Computed values

Crystal; Symmetry; Theory; Splitting of the top two valence bands [eV]
Ag4RhF7; F-43m; r²SCAN; 0.00
Rb2O2; Cmce; r²SCAN; 0.00
yttrium magnesium selenide (Y2MgSe4); I-42d, No. 122; r²SCAN; 0.25
francium gallium hydride (FrGaH4); P42/nmc, No. 137; r²SCAN; 0.00
C13H10F3N3O2; P-1, No. 2; r2SCAN+rVV10; 0.11
C17H15NO3; P-1; r2SCAN+rVV10; 0.32
NaTa(AsO4)2; C2/m; r²SCAN; 0.54
lithium scandium molybdenum oxide (LiScMo2O8); P-3m1, No. 164; r²SCAN; 0.02